Calculated properties

Q: What does HSE06 on r2SCAN+rVV10 geometries give for a free-standing (001) film of 2 cation layers cut from antipolar orthorhombic (Pbca) Hf0.5Zr0.5O2 (indexed on a 10.0 × 5.2 × 5.1 Å cell, Hf and Zr in alternate planes, bare) (remark: not checked against measurements)?
A: The energy of the crystal that it was cut from relative to the bulk monoclinic (P21/c) phase is 55.9 meV per cation.

Task: estimate the GGA-PBEsol result for perovskite (SrTiO3)_4 containing 3 substitutional Ba at Sr positions (lowest arrangement found, (110) film at 0% biaxial strain, space group Pm, pseudocubic axes a ≤ b) (remark: the same calculation in PBEsol on the r2SCAN+rVV10 structure missed its lab check; for one orientation of the dopants).
Answer: optical permittivity along a 6.03, optical permittivity along b 6.03 and optical permittivity along c 6.04

Q: What does PBEsol ΔSCF on HSE06 geometries give for the mean line of the regular Si atoms inside the amorphous SiO2 in a stack of a-Hf0.5Zr0.5O2 on a-SiO2 (remark: one small model of the interface)?
A: The core-level Si 2p binding energy (from the valence band maximum of amorphous Hf0.5Zr0.5O2, calibrated to one measured line) is 100.94 eV.

Q: What does r2SCAN+rVV10 give for the band of the Hf-H stretch of HfH bonded to five C, N and O (one mode per cell) at the reacting site after the step O-Hf(C5H5)(NMe2)2* → O-HfH(C5H5)(NMe2)* + MeN=CH2 (earlier: HfCp(NMe2)3 binds at O-H and loses NMe2 as HNMe2) on hydroxylated α-cristobalite SiO2(101) (single silanols, 4.9 OH/nm²) (cell area 1.6 nm²) (remark: such values missed their lab check in r2SCAN+rVV10; the product may have lower forms)?
A: The harmonic wavenumber is 1558 cm-1, the anharmonic wavenumber (Morse estimate) is 1512 cm-1 and the harmonic wavenumber with D in place of H is 1113 cm-1.